Calculated properties

[r2SCAN-D4/SMD//B3LYP-D4] aqueous cleavage of the Ge-Si bond of Ge(OH)2-Si on an edge of a ten-atom cage cut from silicon and capped with H, as on a (100) face, with Si elsewhere (a cluster model of SiGe) by water, adduct-free direct route in pure H₂O, 3 explicit waters in addition to the reactants (remark: this method missed its lab check; rough, as its top isn't a saddle; ωB97M-V's barriers for Ge and SiGe are far above those from measured etch rates): Gibbs free energy barrier at 25 °C (largest rise from the reactants or any preceding minimum) = 121.6 kJ/mol, log₁₀(k_TST/s⁻¹) per bond (pure H₂O, 25 °C) = -8.5